crystal	space group	theory	lowest optical phonon at the zone centre (negative if imaginary) [cm⁻¹]
CsLaIrO4	I4mm	SevenNet-l3i5 (machine-learned potential)	41.31